Calculated properties

## amorphous InGaZnO4 of low density (5.53 g/cm³), O atom (neighbours Ga at 1.87 Å (which has 4 O), Ga at 2.04 Å (4 O), In at 2.16 Å (4 O); 1.81 Å from the defect) at an O vacancy (charge +2; the missing O was bonded to 3 In and 1 Ga; nearest metals Ga at 2.1 Å, In at 2.3 Å, In at 2.6 Å, In at 2.6 Å and Ga at 3.3 Å)
r2SCAN results
remark: not checked against measurements; a learned potential made the glass; includes a lasting rearrangement of the glass; without the cell's charged background, about 0.2 eV higher per unit of positive charge; with the core hole its sign may differ
O 1s XPS binding energy shift (initial-state approximation) referenced to the mean of all O sites in the defect-free film: 0.93 eV
initial-state O 1s core-level binding energy shift relative to the same atom in the defect-free structure: 1.19 eV